Simulation summary

formula	symmetry	system	functional	result
BeCdSn2P4	I-4	(100) surface, 5.7 Å film	r2SCAN	avg. NN distance rNN 2.293 Å; distance between the top and bottom atomic planes of the slab 5.228 Å; shortest interatomic distance 2.080 Å
ε-MoO3	-	N_O defect (site 2 of 3), 1-in-24 replacement	r2SCAN+rVV10	cell spin magnetic moment 1 Bohr magnetons; maximum local spin moment 0.619 Bohr magnetons